DFT results

At the r²SCAN level, Fr3As (P63/mmc) shows a lattice parameter along the a axis of 6.498 Å, a c of 11.56 Å, a volumetric mass density of 5.847 g/cm3, an average nearest-neighbor distance of 3.777 Å and a smallest interatomic separation of 3.752 Å.